Computed values

bixbyite In2O3 (space group Ia-3), P on O's site, charge +2, spin 1/2, about C1 symmetry, nucleus: In with 5 O at 2.09 to 2.22 Å and 1 P at 2.64 Å, 2.64 Å from the atom with the most spin by DD-PBE0 on HSE06 geometries (remark: this charge is never the stable one; the isotropic part lacks core polarization) -> indium-115 isotropic HFC constant 44.9 MHz, anisotropic ¹¹⁵In hyperfine interaction constant b (A∥ = a + 2b) 14.5 MHz